Ti₂W₃N₅ [Cm] by r2SCAN => magnetic moment 0.00 μB per atom
Mg3In2P4 [P-42c] by r2SCAN => binding energy of a hydrogen-like donor 9.3 meV, orbital radius of a hydrogen-like donor 55.8 Å, static permittivity that screens a point charge 13.9
brannerite-type ZnV₂O₆ by r2SCAN => formation energy -2.33 eV per atom
Sm₂Th₂UO₁₀ [R-3m] by r2SCAN => formation energy -3.88 eV per atom